Calculations on the (11-20) facet of Cd3Zn2Se2Te3 (R3m, rhombohedral) (t_film = 4.4 Å) with HSE06 hybrid DFT yield a VBM depth below vacuum of 6.05 eV.